Computed values

clean TiN (100) facet, reaction RuO4 → RuO3* + O* at a full inhibitor layer of CF3COOH (bound by CF3COOH → C2O2F3* + ½ H2; 5.6 per nm²), less one molecule per cell,, 1.78 nm² cell
functional: r²SCAN+rVV10
transition-state Bader charge of the reacting Ti atom: 1.98 e
transition-state Bader charge of the reacting Ru atom: 1.52 e
transition-state Bader charge of the reacting O atom: -0.92 e